scandium cobalt nickel boride Sc2Co5NiB2 (P4/mbm, no. 127); r2SCAN meta-GGA; magnetisation 0.31 T; spin polarisation at Fermi level -44 %